Computed values

| formula | symmetry | system | theory | WF [eV] | experiment |
|---|---|---|---|---|---|
| (001)-oriented S1 Sc3 Se2 surface | Immm | outermost layer Se, subsurface Sc | DFT (r2SCAN) | 3.1 | - |
| (10-11)-oriented La5 O13 Si3 surface | P63/m | outermost layer half a plane of O, subsurface La, O, half a plane of O and LaSiO | DFT (r2SCAN) | 2.9 | - |
| Mg2ZnIn | P4/mmm | (001) surface, ending in Mg over Zn | DFT (r2SCAN) | 3.4 | - |
| (112)-oriented Au3 Ge4 La2 Pd1 surface | P4mm | outermost layer half a plane of Au, subsurface Ge | DFT (r2SCAN) | 3.9 | - |
| (0001)-oriented P1 Ti1 surface | P63/mmc | outermost layer half a plane of P, subsurface Ti | DFT (r2SCAN) | 5.3 | - |
| (02-21)-oriented B6 Co12 Nd1 surface | R-3m | outermost layer 2 Co, subsurface Co2B | DFT (r2SCAN) | 4.8 | - |
| (001)-oriented Bi4 La2 Rh1 surface | P-4m2 | outermost layer 2 Bi, subsurface La | r²SCAN+rVV10 | 5.0 | - |
| (001)-oriented C1 V2 surface | Pnma | outermost layer V, subsurface half a plane of V and C | DFT (r2SCAN) | 3.8 | - |
| (001)-oriented Ir1 Si1 Ta1 surface | Pnma | outermost layer Ta, subsurface Si | DFT (r2SCAN) | 4.5 | - |
| (101)-oriented Al6 Fe6 Ti1 surface | Immm | outermost layer 2 Al, subsurface 4 Fe | DFT (r2SCAN) | 4.4 | - |
| (0001)-oriented 211 MAX phase Nb2AlC surface | - | outermost layer Nb, subsurface C | DFT (r2SCAN) | 4.7 | - |
| (101)-oriented Cu2 Sn1 Te3 surface | Imm2 | outermost layer 2 Te, subsurface Te | r²SCAN+rVV10 | 5.5 | - |
| (0001)-oriented hexagonal RhB surface | - | outermost layer half a plane of B, subsurface Rh | DFT (r2SCAN) | 5.3 | - |
| La7Pd3 | P63mc | (10-11) surface, ending in Pd over 3 La and 2 La | DFT (r2SCAN) | 2.9 | - |
| (100)-oriented half-Heusler MgCuBi surface | - | outermost layer half a plane of Cu, subsurface MgBi | DFT (r2SCAN) | 4.0 | - |
| (001)-oriented Al6 Au1 Cu1 La2 surface | P4mm | outermost layer La, subsurface Al | DFT (r2SCAN) | 2.5 | - |
| (20-1)-oriented Cu1 Hg1 In1 Te3 surface | Cm | outermost layer Hg, subsurface Te | r²SCAN+rVV10 | 4.8 | - |
| (010)-oriented O2 V1 surface | Pbca | outermost layer O, subsurface V | DFT (r2SCAN) | 5.7 | O2 V1 (P21/c): work function = 4.81 eV |
| (100)-oriented antiperovskite MgCo3C surface | Pm-3m | outermost layer Co2C, subsurface MgCo | DFT (r2SCAN) | 4.8 | - |
| GdMg2 | Fd-3m | (100) surface, ending in Gd over 2 Mg | DFT (r2SCAN) | 2.9 | - |
| (001)-oriented monoclinic Cr3Se4 surface | - | outermost layer Se, subsurface Cr | DFT (r2SCAN) | 5.6 | - |
| (101)-oriented Ba2 Nb5 O9 surface | P4/mmm | outermost layer half a plane of Nb2O2, subsurface half a plane of O and BaNbO | DFT (r2SCAN) | 2.3 | - |
| MnNi2Al3 | P4/mmm | (100) surface, ending in half a plane of MnNi2 over 3 Al | DFT (r2SCAN) | 4.4 | - |
| YScPd | Pnma | (100) surface, ending in Pd over Sc | DFT (r2SCAN) | 3.4 | - |